{"formula": "Cu substituting for Si at the Σ5 (210)[001] symmetric tilt grain boundary in diamond-cubic Si", "case": "charge 0, one solute atom per 0.99 nm²", "xc": "DD-PBE0", "remark": "not checked against measurements", "solute binding energy at the most stable site relative to a substitutional site in bulk Si, negative if bound [eV]": -0.85}
{"formula": "B2H6 on an isolated monolayer of MoS2", "case": "undissociated, 0.72 molecules/nm²", "xc": "rev-vdW-DF2//r²SCAN+rVV10", "remark": "not checked against measurements", "electronic adsorption energy ΔE_ads, exothermic negative [eV]": -0.23}
{"formula": "amorphous In-Ga-O with In:Ga = 2:1", "case": "O atom (bonded to 2 In and 1 Ga; 3.06 Å from the defect) at an O vacancy (charge +2; the missing O was bonded to 2 In and 2 Ga; nearest metals Ga at 2.2 Å, In at 2.6 Å, In at 2.7 Å, Ga at 2.7 Å and Ga at 3.4 Å)", "xc": "LAK on r²SCAN geometries", "remark": "such values missed their lab check; a learned potential made the glass", "C_Q (e²qQ/h) of ¹⁷O [MHz]": 4.02}
{"formula": "bare m-HfO2(001) in a rearranged geometry after 1:2 exchange of oxygen for chlorine at 2.8 O sites/nm²", "case": "1.05 nm² supercell", "xc": "r²SCAN+rVV10", "remark": "a rebuilt layer, which a real surface needn't reach; from a provisional projection", "mean Cl-Hf ICOHP for added Cl bonded to 2 Hf [eV]": -3.25, "mean ICOBI per Cl–Hf bond, added Cl with 2 Hf neighbors": 0.47}
{"formula": "gaseous TaS2⁻", "case": "singlet, anion of: tantalum disulfide", "xc": "ωB97X-D3(BJ)", "distance from the tantalum centre to a ligand sulfur atom [Å]": 2.187, "θ(S–Ta–S) [degrees]": 122}
{"formula": "zinc blende Si0.5Ge0.5", "case": "C_Si–V_Si, an ordered alloy, charge +1, spin 1/2, about Cs symmetry, nucleus: Ge with 3 Si at 2.40 to 2.43 Å, 4.16 Å from the atom with the most spin", "xc": "DFT-HSE06", "remark": "sensitive to the k-mesh; the isotropic part lacks core polarization", "⁷³Ge A-tensor principal component with the smallest absolute value [MHz]": -63.1, "⁷³Ge principal hyperfine coupling constant of intermediate magnitude [MHz]": -64.0, "⁷³Ge principal hyperfine coupling constant (largest in magnitude) [MHz]": -91.8}
{"formula": "gaseous SiClI2⁻", "case": "singlet, anion of: chlorodiiodosilyl radical", "xc": "ωB97X-D3(BJ)", "ω_harm (mode 1 of 6, numbered by increasing wavenumber) [cm⁻¹]": 72, "ω_harm (mode 2 of 6, numbered by increasing wavenumber) [cm⁻¹]": 107, "ω_harm (mode 3 of 6, numbered by increasing wavenumber) [cm⁻¹]": 142, "ω_harm (mode 4 of 6, numbered by increasing wavenumber) [cm⁻¹]": 299, "ω_harm (mode 5 of 6, numbered by increasing wavenumber) [cm⁻¹]": 315, "ω_harm (mode 6 of 6, numbered by increasing wavenumber) [cm⁻¹]": 432}
{"formula": "interstitially incorporated Ru in amorphous AlN", "case": "net charge 0, mean of per-cell minimum-energy sites", "xc": "HSE06 on r²SCAN geometries", "remark": "not checked against measurements; a learned potential made the glass", "solution energy (atomic Ru reference) [eV]": -2.94}
{"formula": "β-Si3N4", "case": "Mg_i, growth conditions chosen to minimise the dopant's formation energy, Mg chemical potential -0.99 eV referenced to the element", "xc": "r²SCAN with HSE06 band edges", "remark": "a lower state may be missing; not checked against measurements", "formation energy (charge +2, Fermi level at VBM) [eV]": -2.67, "formation energy (charge +1, Fermi level at VBM) [eV]": 1.64, "formation energy (charge 0, Fermi level at VBM) [eV]": 6.24, "defect formation energy at mid-gap [eV]": 3.10}
{"formula": "aqueous-phase scission of the gallium–arsenic bond in Ga(OH)2(H2O)-AsH2 (a molecular model for GaAs) by H3PO4", "case": "6 additional explicit water molecules, 1 M etchant, pathway in which the metal first binds the incoming group", "xc": "ωB97M-V/SMD//B3LYP-D4", "remark": "this method missed its lab check; a structure keeps a stray imaginary mode; includes the metal's uptake of water; the metal may hold too few waters", "relative Gibbs energy of the post-reaction complex (25 °C, separated reactants as zero) [kJ/mol]": -30.5}
{"formula": "bare Ru(0001)", "case": "reaction [C4H9S]* + Hf(NO3)4 → NO3* + [C4H9S]Hf(NO3)3 at a full inhibitor layer of butanethiol (bound by BuSH → C4H9S* + ½ H2; 5.7 per nm²), less one molecule per cell,, 1.57 nm² cell", "xc": "r²SCAN+rVV10", "remark": "not checked against measurements", "energy of the separated products relative to the separated reactants [eV]": 1.93}
{"formula": "a-InGaZnO (In:Ga:Zn = 2:2:1)", "case": "O atom (of a hydroxyl; neighbours Ga at 1.83 Å (which has 4 O), In at 2.16 Å (6 O); H at 1.004 Å; 1.0 Å from the defect) at interstitial H (charge +1; as a hydroxyl; nearest metals Ga at 2.3 Å, Ga at 2.5 Å, Ga at 2.6 Å, In at 2.7 Å and In at 3.5 Å), spectral broadening 1 eV, measured ZnO peak used as the energy calibration standard", "xc": "LAK with a full core hole on r²SCAN geometries", "remark": "such values missed their lab check; a learned potential made the glass; includes a lasting rearrangement of the glass", "X-ray absorption onset E_onset at the O K edge (0.25 Mb criterion) [eV]": 533.60, "E_centroid (O K-edge XAS, 528–548 eV) [eV]": 539.53, "energy of the 1st of 3 peaks in the oxygen K-edge X-ray absorption spectrum [eV]": 535.4, "energy of the 2nd of 3 maxima in the oxygen K-edge X-ray absorption spectrum [eV]": 538.5, "energy of the 3rd of 3 peaks in the O K-edge XAS spectrum [eV]": 544.7}
{"formula": "the gas-phase dissociative ionization e⁻ + ZnCl(OAc) → ZnCl⁺ + OAc + 2 e⁻", "xc": "PBE0-D3(BJ)//ωB97X-D3(BJ)", "remark": "not checked against measurements", "thermodynamic threshold (T = 0 K) [eV]": 13.10}
{"formula": "Ni(CH2CCH2) adsorbate on Ni-terminated δ-Ni2Si(100) (lattice axes b < a < c)", "xc": "rev-vdW-DF2", "remark": "this method missed its lab check", "formation energy w.r.t. Ni(s) + CH4(g) + H2(g) [eV]": 2.90}
{"formula": "(0001) slab in vacuum with 6 cation layers cleaved from bulk wurtzite GaN (space group P6_3mc)", "case": "2×2 supercell, 3 NH2⁻ adsorbed on the positive surface and as many H⁺ on the negative surface per 35 Å² cell", "xc": "one-shot HSE06 on r²SCAN+rVV10 orbitals and geometries", "remark": "not checked against measurements; sensitive to the arrangement of H; the k-mesh can miss a band edge", "ionization potential E_vac − E_VBM at the positively polarized surface [eV]": 6.22, "ionization energy of the negative polar surface [eV]": 4.79, "electron affinity of the positive polar surface [eV]": 3.04, "electron affinity E_vac − E_C on the side with negative bound polarization charge [eV]": 1.62, "calculated E_gap (counting any surface states) [eV]": 3.18}
{"formula": "alpha-quartz SiO2", "case": "Ga_Si, charge 0, spin 1/2, about C1 symmetry, nucleus: Si with 4 O at 1.60 to 1.63 Å, 3.53 Å from the atom with the most spin", "xc": "r²SCAN on HSE06 geometries", "remark": "HSE06, which gave the structure, may spread the hole too far", "site spin magnetisation (Voronoi-cell integration) [electrons]": -0.001}